## PbSn$_3$Ge$_4$Si$_4$ [#8], +1% uniaxial strain along [010]
DFT-PBEsol results
V/N: 25.9 Å³ per atom